DFT results

r2SCAN run on Y2GaSi (space group Amm2, #38) finished: largest atomic magnetic moment = 0.11 μB, magnetic polarization J = 0.00 T, abs(P(EF)) = 0.00 %, energy change from FM to the most stable non-FM ordering = -13 meV per magnetic atom
r²SCAN+rVV10 run on Dy6Co2Sn (space group Immm) (remark: 4f moments left out) finished: largest atomic magnetic moment = 0.96 μB, magnetic polarization J = 0.00 T, abs(P(EF)) = 0.00 %